hybrid DFT (HSE06) gives a neutral Sb vacancy in a sheet of InSbSe3 (35-atom cell) a calculated max. energy gap near E_F of 1.384 eV and a calculated highest occupied to lowest unoccupied eigenvalue gap of 0.000 eV.
DFT (r2SCAN) predicts that the (100) surface of TaYGe (P4/nmm, No. 129) (4.0 Å film) has an E_surf of 1.83 J m⁻².